Calculated properties

Compound  Case  Functional  Remark  Result
SiO2(101) (α-cristobalite, 4.9 Si-H/nm²)  (cyclopentadienyl)tris(dimethylamido)hafnium adsorbed, 1.63 nm² supercell  transition-state theory on optB88-vdW//r2SCAN+rVV10  not checked against measurements  log10 of the rate coefficient for molecular desorption in s⁻¹ at 150 °C 10.2; log10 of the rate coefficient for molecular desorption in s⁻¹ at 250 °C 11.9; log10 of the rate coefficient for molecular desorption in s⁻¹ at 350 °C 13.0
bare Cu(100) surface  tetrakis(dimethylamido)hafnium adsorbed on a full inhibitor layer of butanethiol (bound by BuSH → C4H9S* + ½ H2; 5.9 per nm²), less one molecule per cell,, 1.01 nm² supercell  transition-state theory on r2SCAN+rVV10  not checked against measurements; the reference layer relaxed to a lower form; with estimated vibrations  log10 of the rate coefficient for molecular desorption in s⁻¹ at 150 °C 12.4
a-HfO2 (6.7 OH/nm²)  tetrakis(dimethylamido)hafnium adsorbed on a full inhibitor layer of p-toluidine (bound by toluidine + OH* → C7H8N* + H2O; 4.2 per nm²), 1.19 nm² supercell  transition-state theory on optB88-vdW//r2SCAN+rVV10  not checked against measurements; one patch of a glass that a learned potential made; with estimated vibrations  log10 of the rate coefficient for molecular desorption in s⁻¹ at 150 °C 9.5; log10 of the rate coefficient for molecular desorption in s⁻¹ at 250 °C 11.4; log10 of the rate coefficient for molecular desorption in s⁻¹ at 350 °C 12.6
bare TiN(100) slab  inhibitor layer of pinacolborane (bound by HBpin → HBpin*), 1.78 nm² supercell, coverage of 0.6 molecules/nm²  transition-state theory on rev-vdW-DF2//r2SCAN+rVV10  r2SCAN+rVV10 missed its lab check on layers' densities and losses; its electronic state is in doubt  log10 of the rate coefficient for molecular desorption in s⁻¹ at 150 °C 2.3; log10 of the rate coefficient for molecular desorption in s⁻¹ at 250 °C 5.4; log10 of the rate coefficient for molecular desorption in s⁻¹ at 350 °C 7.4; log10 of the rate coefficient for molecular desorption in s⁻¹ at 450 °C 8.9
bare W(110) surface  MoOF4 adsorbed on a full inhibitor layer of bis(dimethylamino)dimethylsilane (bound by SiMe2(NMe2)2 → SiC4H12N* + C2H6N*; 1.3 per nm²), 1.48 nm² supercell  transition-state theory on optB88-vdW//r2SCAN+rVV10  not checked against measurements; with estimated vibrations  log10 of the rate coefficient for molecular desorption in s⁻¹ at 400 °C 8.0; log10 of the rate coefficient for molecular desorption in s⁻¹ at 550 °C 9.9